First-principles data

[r2SCAN on HSE06 geometries] rock salt MgO, Ga atom occupying a Mg lattice site next to interstitial H (Ga(Mg)–H(i)), charge -1, spin 1/2, about C3v symmetry, nucleus: O with 5 Mg at 2.01 to 2.11 Å and 1 Ga at 2.28 Å, 2.28 Å from the atom with the most spin, mean of 3 alike (remark: this charge is never the stable one; in a test radical the isotropic part was over 25% off the all-electron value): ¹⁷O Fermi contact term = -136 MHz, ¹⁷O anisotropic hfi parameter (A∥ − a)/2 = -13.4 MHz
[r2SCAN molecular dynamics] α-quartz SiO2(0001) with 9.7 geminal silanols per nm² and an OH-for-Cl exchange density of 9.7 nm⁻², one impact of a neutral 25 eV Ar atom, polar angle 0°, aim 0.1 Å from highest Si, trajectory clearing Cl at 1.5 Å above the top by 1.31 Å and Si at the top by 0.10 Å, T_slab = 0 K, depth origin at the host's highest atom, positive downward (remark: one trajectory, not a mean): E_kin,proj(t = 36.6 fs) = 7.22 eV, E_kin,proj(t = 50.6 fs) = 4.41 eV, E_kin,proj(t = 65.7 fs) = 3.18 eV, E_kin,proj(t = 83.2 fs) = 2.57 eV, E_kin,proj(t = 101.2 fs) = 2.82 eV
[r2SCAN+rVV10] MFM capacitor at 0 V (ferroelectric: tetragonal P4mm BaTiO3 (001), both electrodes: Pt (001)), 17 cation planes thick, ending in TiO2, fcc Pt strained to fit the film, abrupt single-domain model, with Hf in place of all the outermost cations at its top interface, polarized toward the top interface, reached by spontaneous reversal from the opposite polarity (remark: not checked against measurements): through-thickness electric field in the film (positive along P, negative against it) = 0.6 MV/cm
[r2SCAN+rVV10] hybrid organosilica glass (SiCOH) with CH2 substituted for one in four bridging oxygens (simulation cell Si32C16O48H32), reaction Si-O + CH3OH → Si-OCH3 + H-O of one molecule with one Si-O bond, a single 1.64 Å bond, picked for its low TS energy, between the attacked Si (bound to 3 O, 1 C) and the leaving O (bound to 2 Si, bond angle 131°) (remark: not checked against measurements; the glass is a bond-switching model): reactant complex energy with respect to the isolated molecule and the empty glass = -0.65 eV
[LAK on r2SCAN geometries] underdense amorphous InGaZnO4 of density 4.75 g/cm³, O atom (bonded to 1 Ga and 2 Zn; 3.23 Å from the defect) at an O vacancy (charge +2; the missing O was bonded to 2 Ga and 2 Zn; nearest metals Ga at 1.7 Å, Zn at 2.1 Å, Ga at 2.5 Å, Zn at 2.7 Å and Ga at 3.1 Å) (remark: such values missed their lab check; a learned potential made the glass; includes a lasting rearrangement of the glass): ¹⁷O quadrupolar coupling constant C_Q = 4.87 MHz
[transition-state theory on r2SCAN+rVV10] bare InN(0001)-2×2 surface with In adatoms, reaction NH3(g) → NH2* + H* (dissociative adsorption; NH2 goes to the In rest atom and H to the In adatom) at an adatom and the nearest rest atom (bare In and bare In), 1.30 nm² surface cell (remark: this method missed its lab check on barriers; the path was followed in a higher electronic state): log10 of the number of barrier crossings per second per free site from the gas at 1 Torr, 400 °C = 2.3, log10 of the number of barrier crossings per second per free site from the gas at 1 Torr, 550 °C = 2.4, log10 of the number of barrier crossings per second per free site from the gas at 1 Torr, 700 °C = 2.5, log10(k/s⁻¹) from the adsorbed state at 400 °C = 2.5, log10(k/s⁻¹) from the adsorbed state at 550 °C = 4.3, log10(k/s⁻¹) from the adsorbed state at 700 °C = 5.6
[HSE06 on r2SCAN geometries] amorphous gallium-zinc oxide (1:1 Ga:Zn), O atom (bonded to 2 Ga and 1 Zn at 1.81 to 1.92 Å), quenched structure 8, no defects (remark: such values missed their lab check; a learned potential made the glass): ¹⁷O quadrupolar coupling constant C_Q = 5.52 MHz
[RPBE] Ru (space group P6_3/mmc), periodically ordered alloy containing 1 Ta_Ru per 16 Ru lattice sites, cell formula Ru15Ta, SG P-6m2, charge 0: average lattice parameter a referred to the host unit cell = 2.748 Å, average lattice parameter c referred to the host unit cell = 4.349 Å
[DFT-HSE06] ZrSiO4 (space group I41/amd), P on Si's site next to a vacancy of O, charge 0, spin 1/2, about Cs symmetry, nucleus: Zr with 7 O at 2.15 to 2.29 Å, with the most spin (remark: hardly checked against measurements for such a metal; much of the isotropic part may be the PAW potential's error; the isotropic part is numerically unsure by about 3 MHz; the orbital term is left out, and may be large; the isotropic part lacks core polarization): ⁹¹Zr isotropic hyperfine coupling constant = 39.5 MHz
[rev-vdW-DF2] atomic N on the Nb(110) surface, 1.6 N atoms/nm², most stable site (remark: this method missed its lab check on pure metals): energy change on dissociating gaseous NH3 into one N adatom and 3/2 H2(g) (negative if energy is released) = -1.87 eV
[RPBE on r2SCAN geometries] CW (space group P-6m2), Be atom occupying a C lattice site (Be(C)) (remark: not checked against measurements): solution energy of Be relative to bulk Be and diamond = 3.50 eV
[LDA on r2SCAN+rVV10 geometries] a free-standing (110) film of 6 cation layers cut from tetragonal (P42/nmc) HfO2, indexed on a 3.6 × 3.6 × 5.2 Å cell, with 2 NH3 taken up on each face per 26 Å² cell (remark: not checked against measurements; it may have no barrier to the lower form; the bare film was held to its symmetry; only metastable): E_ads per NH3 on the clean slab (negative if exothermic) = -1.421 eV
[optB88-vdW on rev-vdW-DF2 geometries] bare Ni(111), ordered monolayer of the alkyne C14H26 (R-C≡CH → RCC* + ½ H2, R = dodecyl), 4.81 molecules per nm², 1 per cell (remark: not checked against measurements): ΔE_rxn per molecule (vs uncoated surface + gas, negative if favourable) = -3.01 eV
[DFT-HSE06] near-interface N_Si in the SiO2/Si(001) system, 1.5 Å on the Si side of interface 2, site with 2 O and 2 Si bonded neighbours (remark: one site in one model; one charge is only metastable; includes a wider rearrangement of the stack; its rebonding leaves an atom further out short of a bond; this method missed its lab check): Et − Ev (+1/0), Si = -0.07 eV, (+1/0) charge transition level below the CBM of Si = 1.20 eV, trap energy ET − EV for the +1/0 transition, with respect to the a-SiO2 valence band = 3.78 eV, EC − Et (+1/0, a-SiO2) = 3.69 eV
[r2SCAN+rVV10] pyridine adsorbed on bare tetragonal SrTiO3(001), SrO-ended, adsorbed as the whole molecule, 0.83 per square nanometre (remark: the real surface's reconstruction is left out): E_def,surf = 0.03 eV, adsorbate deformation energy = 0.01 eV, interaction term of the adsorption energy, with adsorbate and surface in their deformed geometries = -0.78 eV, E_ads,nl (nonlocal dispersion part of the adsorption energy) = -0.30 eV
[r2SCAN ΔSCF on r2SCAN+rVV10 geometries] bare W(110) slab, C atom (bonded to 3 H and C; one of 2 alike) of intact adsorbed AlMe2(OiPr), coverage = 0.88/nm2 (remark: not checked against measurements; at best metastable, as a reacted form is lower): core-level C 1s binding-energy shift (relative to C bonded to 3 H and C in gaseous AlMe2(OiPr), after adding the adsorbate-free surface's work function) = -0.61 eV, initial-state part of the C 1s shift (relative to C bonded to 3 H and C in gaseous AlMe2(OiPr), after adding the adsorbate-free surface's work function) = 1.27 eV, final-state (screening) part of the C 1s shift (relative to C bonded to 3 H and C in gaseous AlMe2(OiPr), after adding the adsorbate-free surface's work function) = -1.88 eV